Calculated properties

compound & space group & case & method & remark & result \\
\hline
reaction Ir(CH2CHCH2)3(g) + 3/2 H2(g) → Ir(s) + 9/2 C2H4(g) & - & - & optB88-vdW//rev-vdW-DF2 & this method missed its lab check, putting depositions too far uphill & reaction energy without zero-point or thermal corrections -0.27 eV; free energy of reaction, ΔGr, at 200 °C and a partial pressure of 1 bar for each gas -2.05 eV; free energy of reaction, ΔGr, at 300 °C and a partial pressure of 1 bar for each gas -2.43 eV; free energy of reaction, ΔGr, at 400 °C and a partial pressure of 1 bar for each gas -2.80 eV \\
H-passivated Si(111) (one H per top-layer Si) after substitution of Br for H at 5.2 nm⁻² & - & recoil ejection of Br from the surface, T = 0 K, cell area A = 1.15 nm², E_recoil = 4.904 eV, outward and ⊥ surface, outermost Br bound to 1 surface Si, single trajectory & r²SCAN molecular dynamics & - & displacement of Br along the outward surface normal after 16.19 fs 0.54 Å; displacement of Br along the outward surface normal after 33.79 fs 1.04 Å; displacement of Br along the outward surface normal after 53.59 fs 1.51 Å; displacement of Br along the outward surface normal after 82.19 fs 2.03 Å; displacement of Br along the outward surface normal after 115.19 fs 2.51 Å \\
Hf₀.₅Zr₀.₅O₂ in the polar orthorhombic Pca2_1 structure with La replacing 6.25% of the cations and O vacancies on 1.56% (compensating) and 3.12% (uncompensated) of the O sites & - & fully relaxed Hf₁₅Zr₁₅La₂O₆₁ supercell, one special quasi-random structure & HSE06 & not checked against measurements & B_VRH 194 GPa; Hill average of the shear modulus, μH 99 GPa \\
interstitial H near SiO₂ on polar GaN faces & - & 5.0 Å into the GaN from interface 1, the Ga face, (0001), of GaN against SiO2, bonded to 1 N at charge +1, bonded to 3 Ga at charge -1, Fermi level at the VBM of GaN, against H2 molecules & HISS & one site in one model; not checked against measurements & defect formation energy in charge state +1 -1.17 eV; defect formation energy in charge state 0 3.12 eV; defect formation energy in charge state -1 5.46 eV \\
wurtzite AlN with Zn on 6.25% of the cation sites and compensating vacancies on 2.08% of the N sites & - & stress-free, one quasi-random Al45Zn3N47 cell, lowest unconstrained path found for polarization reversal in 48 formula units & r2SCAN & not checked against measurements & energy barrier for polarization reversal 80.0 meV per formula unit \\
ordered Si₀.₅Ge₀.₅ & F4̄3m & primary Ge recoil, primary knock-on atom with 4 bonds to silicon, 0 K simulation cell of 144 atoms, launched roughly 3° off [100] and 52° from head-on toward a bonded neighbor, launch line passing 1.8 Å from the silicon atom 4.2 Å ahead & r²SCAN molecular dynamics & not checked against measurements; from the kinematics of one head-on collision with a free atom & kinematic threshold energy Eth of incident H ions for any lasting lattice damage 304 eV; kinematic threshold energy Eth of incident He ions for any lasting lattice damage 82.8 eV; kinematic threshold energy Eth of incident B ions for any lasting lattice damage 36.4 eV; kinematic threshold energy Eth of incident F ions for any lasting lattice damage 24.9 eV; kinematic threshold energy Eth of incident Ar ions for any lasting lattice damage 17.9 eV; kinematic threshold energy Eth of incident As ions for any lasting lattice damage 16.4 eV \\
beta-Si₃N₄ & - & titanium–hydrogen defect pair (Ti_Si–Hᵢ), charge -1, Cs symmetry, local vibrational mode: the highest of 8, mainly a stretch of Ti-H & r2SCAN & - & mode kinetic energy fraction on the defect H 0.96; angle between the c axis and the displacement of the defect H atom 85 deg \\
HfO₂ (amorphous, 6.7 surface OH per nm²) & - & N atom (in C8H25N4Zr; bonded to H, 2 C and Zr; donating an H bond to O) of reacted Zr(NMe2)4 (turned into C8H25N4Zr (with H from the slab, on Hf and O)), at a coverage of 0.84/nm² & r²SCAN ΔSCF on r²SCAN+rVV10 geometries & not checked against measurements; one small patch, and a learned potential made the glass; other products may be lower & N 1s CLS (reference: N coordinated to 2 C and 1 Zr in a free Zr(NMe2)4 molecule) 1.43 eV; initial-state N 1s binding-energy shift vs. N bound to 2 C and Zr in Zr(NMe2)4(g) 1.81 eV; final-state (screening) part of the N 1s shift (relative to N bonded to 2 C and Zr in gaseous Zr(NMe2)4) -0.38 eV \\
amorphous In-Ga-Zn-O (In:Ga:Zn = 4:1:1) & - & random atom, defects: none & LAK ΔSCF on r²SCAN geometries & not checked against measurements; a learned potential made the glass & In 3d XPS binding-energy shift from the element's mean in the defect-free film (8-site average) -0.01 eV; In 3d BE shift vs. the defect-free film's In mean (lowest of 8 sites) -0.49 eV; ΔBE(In 3d) relative to the In mean in the defect-free film (max of 8 sites) 0.39 eV; In 3d ΔBE spread (1σ over 8 sites) 0.25 eV; mean In 3d core-level binding-energy shift over the 3 sites bonded to 5 O (relative to the In mean in the defect-free film) 0.05 eV; mean In 3d core-level binding-energy shift over the 4 sites bonded to 6 O (relative to the In mean in the defect-free film) -0.15 eV \\
amorphous In-Ga-Zn-O (In:Ga:Zn = 2:1:1) & - & O atom (bonded to 1 In and 2 Ga; 2.86 Å from the defect) at an O vacancy holding one H (charge +1; as H on metal; the missing O was bonded to 1 Ga and 2 Zn; nearest metals Ga at 1.9 Å, Zn at 2.0 Å, Zn at 2.8 Å, Zn at 3.0 Å and Zn at 3.3 Å) & LAK on r²SCAN geometries & such values missed their lab check; a learned potential made the glass & electric quadrupole coupling constant C_Q of the O-17 nucleus 5.09 MHz \\
gas-phase reaction [GaMe2(OEt)]2 → 2 GaMe2(OEt) & - & - & CCSD(T)//PBE0-D3(BJ) & not checked against measurements & dissociation enthalpy (T = 298 K) 197.0 kJ mol⁻¹ \\
conversion of one adsorbed N₂H₄ to 2 adsorbed NH₂ species on the rhodium (111) surface precovered by NH at an areal density of 4.0 per nm² & - & in-plane cell area 1.01 nm² & harmonic transition-state theory on r²SCAN+rVV10//rev-vdW-DF2 & the same calculation in rev-vdW-DF2 missed its lab check on clean surfaces' barriers; the slab's lower magnetic state isn't used & log10 kf(200 °C) in s⁻¹ 7.9; log10 kf(300 °C) in s⁻¹ 8.7; log10 kf(400 °C) in s⁻¹ 9.2; log10 of the site-normalized backward rate constant in s⁻¹ at unit coverages, 300 °C -2.8 \\
bare W(110) versus amorphous Si3N4 with 4.3 NH2 and 4.3 NH per nm² & - & initial uptake of tetrakis(dimethylamido)hafnium after the inhibitor benzaldehyde (100 Pa; a layer with a one-molecule gap in each cell wherever it stays), precursor at 10 Pa & transition-state theory on rev-vdW-DF2//r²SCAN+rVV10 (no better than guessing on published processes) & this method missed its lab check on sticking probabilities; first steps on ideal surfaces, not a film's selectivity; one patch of a glass that a learned potential made; the slab has a lower form; this approach missed its lab check on selectivity; uptake on W(110) may be too high & log10 of the uptake rate ratio of W(110) to Si₃N₄ at 150 °C 3.5; log10 of the uptake rate ratio of W(110) to Si₃N₄ at 250 °C 4.9; log10 of the uptake rate ratio of W(110) to Si₃N₄ at 350 °C 5.5 \\
Ca-Zr co-doped wurtzite AlN with 8.33% Ca and 8.33% Zr on the cation sites & - & (0001) growth plane, +3% biaxial strain, disorder represented by a single quasi-random Al₄₀Ca₄Zr₄N₄₈ supercell & r²SCAN+rVV10 & - & effective CN of Al 3.9; mean interatomic distance from Al to its bonded neighbors 1.926 Å; effective CN of Ca 4.2; mean interatomic distance from Ca to its bonded neighbors 2.293 Å; effective CN of Zr 4.1; mean interatomic distance from Zr to its bonded neighbors 2.096 Å \\
bare amorphous InGaZnO4 & - & etch step (*F)2(*O)2(*OH)Zn → the surface without it + ZnF2(g) (ZnF2 leaving; once the site has reacted with 2 HF), 1.16 nm² cell & RPBE//r²SCAN+rVV10 & not checked against measurements; one patch of a glass that a learned potential made; other bonds change too & ΔE_rxn including desorption of the products 1.42 eV \\
amorphous In-Ga-Zn oxide (In:Ga:Zn = 3:1:1) & - & O atom (bonded to 3 In and 1 Zn; 3.42 Å from the defect) at interstitial H (charge +1; as a hydroxyl; nearest metals In at 2.5 Å, Zn at 2.6 Å, In at 2.8 Å, In at 2.8 Å and Zn at 2.8 Å) & HSE06 on r²SCAN geometries & such values missed their lab check; a learned potential made the glass; includes a lasting rearrangement of the glass & electric quadrupole coupling constant C_Q of the O-17 nucleus 1.93 MHz \\